DFT results

Calculations on a surface O atom (bonded to 2 Hf, and to Zr of the adsorbate; 0.1 Å above the adsorbate-free surface's top heavy atom) beside intact adsorbed ZrCp(NMe2)3 on clean (-111) face of HfO2 in the monoclinic phase (θ = 0.76 nm⁻²) with r2SCAN ΔSCF on r2SCAN+rVV10 geometries (remark: its lab check passed, but had no case like this) yield a core-level O 1s binding energy (from the vacuum level of the adsorbate-free surface, calibrated to one measured line) of 534.76 eV, a core-level O 1s binding-energy shift (relative to the substrate's own line) of -0.72 eV, an initial-state part of the O 1s shift (relative to the substrate's own line) of -0.63 eV and a final-state (screening) part of the O 1s shift (relative to the substrate's own line) of -0.09 eV.
Calculations on an O atom (bonded to C, and to Al of the surface; accepting an H bond from O) of intact adsorbed 2,2,6,6-tetramethyl-3,5-heptanedione (enol) on amorphous Al2O3 with a surface OH density of 7.2 nm⁻² (θ = 0.45 nm⁻²) with PBEsol ΔSCF on r2SCAN+rVV10 geometries (remark: its lab check passed, but had no case like this; one small patch, and a learned potential made the glass; the surface is metastable, as it has a lower form) yield a core-level O 1s binding energy (from the vacuum level of the adsorbate-free surface, calibrated to one measured line) of 537.58 eV and a core-level O 1s binding-energy shift (relative to the substrate's own line) of 1.54 eV.
Calculations on a surface O atom (bonded to Si, and to V of the adsorbate; 0.3 Å below the adsorbate-free surface's top heavy atom) beside the adsorbed product of the step O-H* + V(NMe2)4 → O-V(NMe2)3* + HNMe2 on α-cristobalite SiO2(101) with 4.9 single silanols per nm² (coverage 0.61 per nm²) with HSE06 ΔSCF on r2SCAN+rVV10 geometries (remark: its lab check passed, but had no case like this; the product may have lower forms) yield a core-level O 1s binding energy (from the vacuum level of the adsorbate-free surface, calibrated to one measured line) of 536.38 eV and a core-level O 1s binding-energy shift (relative to the substrate's own line) of -1.58 eV.
Calculations on an O atom (bonded to C) of intact adsorbed CO on clean (-111) face of ZrO2 in the monoclinic phase (θ = 0.75 nm⁻²) with HSE06 ΔSCF on r2SCAN+rVV10 geometries (remark: its lab check passed, but had no case like this; less sure, as electrons probably drifted into a level that the hole pulls down) yield a core-level O 1s binding energy (from the vacuum level of the adsorbate-free surface, calibrated to one measured line) of 540.96 eV and a core-level O 1s binding-energy shift (relative to the substrate's own line) of 5.78 eV.